DFT results

post-perovskite CaPtO3 | HSE06 hybrid DFT | calculated bandgap 3.17 eV
BaCo2Ga6Al3 (P6/mmm) | r2SCAN meta-GGA | calculated bandgap 0.00 eV
WSI (F-43m) | HSE06 hybrid DFT | calculated bandgap 1.91 eV
MgPd6BBi (P4/nmm) | r2SCAN meta-GGA | calculated bandgap 0.00 eV
HBO2 (P2_12_12_1) | r2SCAN meta-GGA | calculated bandgap 7.54 eV
HfZrBI2 (P3m1) | optB86b-vdW | calculated bandgap 0.00 eV
LiMg2Sn2 (I4/mmm) | r2SCAN meta-GGA | calculated bandgap 0.00 eV
SrAuH (P-6m2) | r2SCAN meta-GGA | calculated bandgap 1.90 eV